DFT results

Q: What does r²SCAN give for a Zn atom (neighbours O at 1.96, 1.96 and 1.99 Å; H at 1.60 Å; nearest metal Ga at 2.91 Å; 1.6 Å from the defect) at an O vacancy holding two H (charge 0; as two H on metals; the missing O was bonded to 3 In and 1 Zn; nearest metals Zn at 1.9 Å, In at 2.2 Å, In at 2.2 Å, In at 2.3 Å and Zn at 3.0 Å) in amorphous InGaZnO4 (remark: not checked against measurements; a learned potential made the glass; with the core hole its sign may differ)?
A: The initial-state Zn 1s binding-energy shift (relative to its element's mean in the defect-free film) is 0.77 eV and the initial-state Zn 1s binding-energy shift (relative to the same atom without the defect) is 0.54 eV.